reaction Mo(N(CH3)2)4* → Mo(CH3NCH2)(N(CH3)2)3* + H* on Mo(321) precovered with 6.6 CO per nm², 1.67 nm² cell by optB88-vdW//rev-vdW-DF2 (remark: the same calculation in rev-vdW-DF2 missed its lab check on clean surfaces' barriers) => TS energy vs. gas-phase reactant -2.49 eV, coverage-induced shift of the transition-state energy from its clean-surface value, both relative to the gas phase 1.25 eV
surface reaction HCOOH_ads → CHOH_ads + O_ads on Ru(0001) with 5.9 × 10¹⁴ cm⁻² of preadsorbed O, 1.02 nm² cell by RPBE//rev-vdW-DF2 (remark: the barrier may be too high, as the path starts above the reactants' lowest state; any barrier to entering the layer is left out) => TS energy vs. gas-phase reactant 1.24 eV
elementary step HCOOH* → HCOO* + H* on Rh(111) precovered with 1.3 cyclopentadienyl groups per nm², 1.57 nm² cell by optB88-vdW//rev-vdW-DF2 (remark: the same calculation in rev-vdW-DF2 missed its lab check on clean surfaces' barriers; any barrier to entering the layer is left out) => TS energy vs. gas-phase reactant -0.49 eV
the reaction CH3CHCH2* → CH2CHCH2* + H* on Ir(211) precovered with 7.3 CO per nm², 1.09 nm² cell by r²SCAN+rVV10//rev-vdW-DF2 (remark: the same calculation in rev-vdW-DF2 missed its lab check on clean surfaces' barriers; the layer has a lower arrangement that the search missed; the barrier may be too high, as the path starts above the reactants' lowest state; the layer rearranges into a higher form than its reference, and a lower one may exist; any barrier to entering the layer is left out) => TS energy vs. gas-phase reactant -1.38 eV